tetragonal HgInGaTe4 (I-4), (001) plane strained biaxially by +2.25%
functional: r²SCAN
mean electron mass: 0.12 electron masses

tetragonal YSc2InN4 (P4mm), under 2.5 GPa
functional: PBE
mean electron mass: 0.27 electron masses

tetragonal Ba2TiZrO6 (P4/mmm), [100] axis strained uniaxially by -1%
functional: PBEsol+U
mean electron mass: 0.62 electron masses

orthorhombic YGa2N3 (Immm)
functional: PBE
mean electron mass: 0.11 electron masses